Calculated properties

DFT-HSE06 run on Al4GaAs2Sb3 (I-4m2) finished: computed lowest direct band-gap energy E_dir = 1.615 eV
rVV10 run on C4H12F4O2Te2Pb2 (P-1), at 4.5 GPa finished: computed lowest direct band-gap energy E_dir = 2.869 eV
DFT-HSE06 run on In3Al2PSb4 (C2), +3% biaxial strain in the (001) plane, other dimensions held (remark: doubtful: two programs disagree under PBEsol) finished: elastic strain energy = 20.02 meV per atom
PET-MAD-S 1.6 (machine-learned potential) run on Ca5Pb4Al (P4/mmm) finished: average volume per atom = 29.3 Å3/atom
DFT-r2SCAN run on SrGeS2O8 (R-3m) finished: E_form = -1.85 eV/atom
DFT-PBEsol run on Sr2PI (R-3m), on the lattice of Sr2AsI finished: m_e* = 0.44 m0
HSEsol run on Ti2WAl2 (C2/m), -2.4% biaxial strain in the (001) plane finished: computed energy band gap = 0.00 eV
LDA (VWN) run on SnAgNi2 (F-43m) finished: computed energy band gap = 0.00 eV
DFT-HSE06 run on K2CuC2O6 (Fdd2), at 6 GPa finished: magnetic moment = 0.09 μB per atom
MACE-MPA-0 (machine-learned potential) run on GeTe2 (I4/mcm) finished: average volume per atom = 27.8 Å3/atom
HSEsol run on L10 RhTi finished: DOS near E_F (about ±0.2 eV) = 0.747 states/eV per atom, ⟨v_F⟩ = 5.588 10⁵ m/s
DFT-r2SCAN run on CrNbHfN3 (C2/c) finished: DOS near E_F (about ±0.4 eV) = 0.365 states/eV per atom, electron spin polarization in an energy window around E_F = 30.32 %, largest atomic spin magnetic moment = 2.651 Bohr magnetons, configurational energy (Imm2 ordering taken as zero) = -9.761 meV per atom
DFT-r2SCAN run on BiCu2YO2Se2 (Cm) finished: computed energy band gap = 1.21 eV
DFT-PBEsol run on Al6CuRu2 (Immm), on the lattice of Ag2CuAl6 finished: computed energy band gap = 0.00 eV
DFT-HSE06 run on ordered In0.6Ga0.4P (P4/mmm) finished: DOS near E_F (about ±0.2 eV) = 0.272 states/eV per atom
SevenNet-0 (machine-learned potential) run on NbZr2C2 (Immm) finished: shear modulus (VRH average) = 65.44 GPa, Hill-averaged Young's modulus = 176.4 GPa, polycrystalline Poisson's ratio ν (Hill average) = 0.348, polycrystalline longitudinal sound velocity = 6.483 km/s, aggregate shear-wave velocity V_S = 3.133 km/s, elastic-constant Debye temperature T_D = 425.9 K
rSCAN run on InCdLiSe3 (Cm) (remark: doubtful: it includes the strain energy of another functional's geometry) finished: E_form = -0.94 eV/atom
vdW-DF3-opt2 run on C10H2I2O2S2 (C2/c) finished: computed lowest direct band-gap energy E_dir = 0.679 eV
DFT-PBEsol run on Ni3Pt2Co2 (R-3m), -3.6% uniaxial strain along [1-100] finished: DOS near E_F (about ±0.2 eV) = 1.256 states/eV per atom, electron spin polarization in an energy window around E_F = -72.56 %, largest atomic spin magnetic moment = 1.811 Bohr magnetons, elastic strain energy = 17.69 meV per atom, σ_uniaxial (tensile > 0) = -13.07 GPa
DFT-r2SCAN run on SnZrS2Se2 (Cm), +1.5% biaxial strain in the (010) plane (remark: doubtful: the gap is so narrow that the bands may be crossed or inverted) finished: computed energy band gap = 0.14 eV
DFT-HSE06 run on PtSn2ZrS8 (P3m1) finished: computed lowest direct band-gap energy E_dir = 2.049 eV
DFT-HSE06 run on KCuC2N2 (R-3m) finished: m_e* = 0.99 m0
DFT-r2SCAN run on Al5Ni4Ta (P4/mmm), +1% biaxial strain in the (001) plane finished: out-of-plane strain ε_⊥ for the (001) orientation = -1.149 %
MACE-MPA-0 (machine-learned potential) run on Al8C2S7O (Cm), +1.5% biaxial strain in the (010) plane finished: elastic strain energy = 2.827 meV per atom, mean in-plane stress (negative in compression) = 1.552 GPa